1. SrPd4Bi2 (space group P42/mnm): optB88-vdW calculated bandgap energy 0.00 eV
2. RbAgS$_3$ (space group C2/c): HSE06 calculated bandgap energy 2.35 eV
3. In$_5$GaP$_6$ (space group P1), point defect Si$_\text{P}$ (site 2 of 3), 1 in 18: PBEsol substitution energy 1.62 eV
4. HfPt$_6$Ag (space group P4/mmm), point defect Ag$_\text{Hf}^{0}$, 32-atom cell, from the pure elements: LDA (remark: doubtful: it includes the strain energy of another functional's geometry) formation enthalpy 5.23 eV
5. Hf$_2$TiTe$_6$ (space group P$\bar{3}$m1), point defect Vac$_\text{Te}^{0}$ (site 1 of 3), 36-atom cell: optPBE-vdW electronic density of states near the Fermi level (within about 0.4 eV) 0.462 states/eV per atom
6. Sc4SiAsS2 (space group P2/m), P substituting for As, 1 in 4: r2SCAN+SOC electronic density of states near the Fermi level (within about 0.4 eV) 0.267 states/eV per atom
7. SrSi$_2$ (space group P$\bar{3}$m1): r²SCAN K$_0$ 62 GPa; vs lab value: SrSi2 (SrSi2 type, P4332): bulk modulus = 50.3 GPa
8. Hf$_2$NiSi$_2$ (space group C2/m), point defect Vac$_\text{Ni}^{0}$, 30-atom cell: HSE06 (remark: doubtful: the average over energy may be far from the value at the Fermi level itself, and can even change the other way) electronic density of states near the Fermi level (within about 0.4 eV) 0.360 states/eV per atom
9. CaMg$_2$Pt$_9$ (space group R$\bar{3}$m), point defect Vac$_\text{Mg}^{0}$, 36-atom cell, from the pure elements: PET-MAD-S 1.6 (machine-learned potential) formation enthalpy 2.88 eV
10. HfTaAu (space group P4/nmm), (100) surface, 5.1 Å film: mBEEF electronic density of states near the Fermi level (within about 0.2 eV) 1.037 states/eV per atom
11. NbTi$_2$Te$_6$ (space group C2/m): r2SCAN+D3(BJ) lattice parameter a 17.49 Å, b lattice parameter 3.727 Å, lattice parameter c 8.146 Å, theoretical density 6.358 g cm⁻³, mean distance to the closest neighbouring atom 2.765 Å, β angle of the conventional unit cell 110.2 deg
12. NbRu2Cu (space group P4/mmm), Au substituting for Ru, 1 in 16: PBEsol electronic density of states near the Fermi level (within about 0.4 eV) 0.815 states/eV per atom
13. Sc$_3$IrGa$_2$Al$_3$(10$\bar{1}$0) slab (space group P$\bar{6}$2m), 11.5 Å film: r²SCAN γ$_{surf}$ 1.75 J m⁻²
14. Ti$_{23}$PbAl$_8$O$_4$ (space group P4mm): PBEsol+DMFT largest persistent d-electron local moment in the paramagnet 0.287 Bohr magnetons, instantaneous d-shell moment (maximum over sites) 1.661 Bohr magnetons
15. BaMgAu2Zn (space group I-4m2), (100) surface, 8.7 Å film: r2SCAN+SOC work function 3.30 eV
16. Ag$_2$Cu$_5$(11$\bar{2}$0) slab (space group R$\bar{3}$m), 4.0 Å film: LDA (remark: doubtful) electronic density of states near the Fermi level (within about 0.2 eV) 0.275 states/eV per atom